Calculated properties

Sb(0001) on CdF2(110) (fluorite structure)
functional: r2SCAN+rVV10
remark: this method failed a lab check: a work of adhesion's change between two substrates
contact angle: 54 degrees

YB6 (111) (calcium hexaboride structure)/Au (111) interface
functional: r2SCAN+rVV10
contact angle: 59 degrees

V-terminated VB2 (0001) (aluminium diboride structure)/Os (0001) interface
functional: r2SCAN+rVV10
contact angle: 36 degrees

TiSi (001) (FeB structure)/Au (001) interface
functional: r2SCAN+rVV10
contact angle: 0 degrees